We ran r2SCAN+rVV10 on an O atom (in CH2O; bonded to C, and to 2 Pt of the surface) of the adsorbed product of the step OMe* → H2C=O* + H* (earlier: OMe is adsorbed alone) on bare Pt(111) (coverage 0.94 per nm²) (remark: the program warned about the relaxation's electronic state; the product may have lower forms) and found that its O–C bond length is 1.38 Å, its adsorbate–surface O–Pt bond length is 2.18 Å and its Δz above the uppermost heavy atom of the adsorbate-free surface is 1.7 Å.
When an O atom (in C4H10AlO2; bonded to C and Al; one of 2 alike) of the adsorbed product of the step O-AlMe(OiPr)* + H2O2 → O-Al(OMe)(OiPr)* + H2O (earlier: AlMe2(OiPr) monomer binds at O-H and loses Me as CH4) on hydroxylated α-Al₂O₃(0001) slab carrying 15.3 bridging OH groups per square nanometer of surface (coverage 0.73 per nm²) is calculated with r2SCAN+rVV10 (remark: the product may have lower forms), the O–C bond length is 1.39 Å, the O–Al bond length is 1.72 Å and the Δz above the uppermost heavy atom of the adsorbate-free surface is 2.6 Å.